{"formula": "Al2Ge2O7", "sg": "C2/c", "xc": "PBEsol", "shear modulus G [GPa]": 60, "Young's modulus E [GPa]": 153}
{"formula": "Ti2In2N", "sg": "R-3m", "xc": "r2SCAN", "shear modulus G [GPa]": 42, "Young's modulus E [GPa]": 112}
{"formula": "Ni7CrTa16O48", "sg": "C2/m", "xc": "r²SCAN+U", "shear modulus G [GPa]": 96, "Young's modulus E [GPa]": 248}
{"formula": "YS2", "sg": "P21/c", "xc": "r2SCAN", "shear modulus G [GPa]": 48, "Young's modulus E [GPa]": 120}